crystal & symmetry & case & theory & result \\
\hline
ordered Sr0.5Ca0.5Ag & Pmma & - & PBEsol & density of states within about 0.4 eV of the Fermi level 0.561 states/eV per atom \\
HfGe2(0001) surface & P6_222 & d_slab = 11.6 Å & r2SCAN & mean distance to the nearest neighbour 2.739 Å; distance between the film's outermost nuclei 9.377 Å; shortest distance between two atoms 2.721 Å \\
Ba2MgZn3Ga4 & C222 & Co_Zn center (5-fold site), substitution level 1/9 & optPBE-vdW & density of states within about 0.4 eV of the Fermi level 0.606 states/eV per atom \\
Y2NBi(100) surface & P4/nmm & d_slab = 4.5 Å & MACE-MPA-0 (machine-learned potential) & surface energy 0.81 J/m2 \\